Simulation summary

We ran r2SCAN+rVV10 on Sr2Si5N8 [Pnma] and found that its magnetization M is 0.00 μB/atom.
When the (221) surface of Mg3In2Sn3As8 [P-42m] is calculated with r2SCAN+rVV10 (remark: may be polar), the E_surf is 0.74 J m-2.
We ran r2SCAN meta-GGA on rutile NbO2 [P4_2/mnm, no. 136] and found that its bulk modulus K is 254 GPa. Measurements on NbO2 (tetragonal, I41/a) find a bulk modulus of 234.55 GPa (298 K, isothermal, Hill average from single-crystal constants, ultrasonic pulse).
We ran r2SCAN meta-GGA on O7 Sn1 Zr3 [Pmmn, no. 59] and found that its optical dielectric constant calculated with r2SCAN is 5.77.
We ran r2SCAN meta-GGA on Sc2FeCo3 [R-3m] and found that its E_form is -0.28 eV atom⁻¹.
We ran HSE06 hybrid DFT on Ga1 O4 P1 [Pna2_1, no. 33] and found that its Nv*K* (electrons, HSE06) is 1, its me* (HSE06, lightest direction) is 0.54 m₀, its HSE06 electron effective mass along the heaviest direction is 0.62 m₀, its smallest HSE06 direct gap between the first and second conduction bands near the band edge is 1.34 eV, its assured HSE06 conduction-band complexity factor is 1 and its assured HSE06 electron DOS effective mass is 0.57 m₀.
When CsKBa4O5 [P2/m] is calculated with G₀W₀@r2SCAN, the calculated G0W0 band gap is 2.65 eV.
We ran HSE06 hybrid DFT on Sr2Be3Al2O8 [Pmn21] and found that its calculated smallest direct gap is 5.73 eV.